Crystal, Space group, Functional, Remark, Effective mass of electrons [m_0]
RbNaAuBi, Ama2, DFT (PBEsol), doubtful: two programs disagree under PBEsol, 0.31
Y2Ag2TeSSe2, Cm, DFT-LDA, -, 0.35
LuTaO4, C2/m, r2SCAN meta-GGA, -, 1.05
Hf4PtS6Se4, P3m1, rVV10, -, 0.60
Ga2AlTe3, C2/m, DFT-LDA, -, 0.21
BaCaZnSb2, Cmc2_1, r2SCAN+SOC, doubtful: the gap is so narrow that the bands may be inverted, 0.28
Ga4SeS3, Cm, r2SCAN+D3(BJ), -, 0.24
BaPtAs2O8, C2/m, LMBJ, doubtful, 1.64
CdHg2ZnTe4, Pm, HISS, -, 0.08
Na2CdSnSe4, I-4, optB88-vdW, -, 0.22
Be4ZnCd3Se8, P1, OFR2, -, 0.18
Bi4P2Se3, P-3m1, DFT-LDA, doubtful: the gap is so narrow that the bands may be inverted, 0.11
Cs2ScLuS4, P-3m1, DFT-LDA, -, 0.57
K2Ag2ThS4, C2/m, MS1, -, 0.65
KBrCl2, R-3m, LDA (VWN), -, 0.93
Bi2SnSe5, P1, optB88-vdW, -, 0.51